DFT results

At the r2SCAN level, InGaAsP [Cc] shows an excess enthalpy over a mechanical mixture of I-42d InGaP2 and I-42d InGaAs2 of 3.125 meV atom⁻¹.